HSE06 on r2SCAN geometries predicts that an O atom (bonded to 1 Ga and 3 Zn; 3.59 Å from the defect) at an O vacancy (charge 0; the missing O was bonded to 3 Zn; nearest metals Zn at 1.6 Å, Zn at 1.7 Å, Zn at 2.1 Å, Zn at 3.0 Å and Zn at 3.0 Å) in In-Ga-Zn oxide (amorphous, 1:1:4 metal atomic ratio) (remark: such values missed their lab check; a learned potential made the glass) has a ¹⁷O C_Q of 4.23 MHz.